InAl3P4 (P-43m), Fe on In's site, an ordered alloy / DD-RSH-CAM / shortest Fe–P bond length, q = 0: 2.41 Å / Fe off-site displacement, q = 0: 0.00 Å / shortest Fe–P bond length, q = -1: 2.45 Å / Fe off-site displacement, q = -1: 0.00 Å
GaAl3P4 (P-43m, no. 215), Fe substituting for Al, alloy with an ordered atomic arrangement / DD-RSH-CAM / shortest Fe–P bond length, q = 0: 2.40 Å / Fe off-site displacement, q = 0: 0.00 Å / shortest Fe–P bond length, q = -1: 2.43 Å / Fe off-site displacement, q = -1: 0.00 Å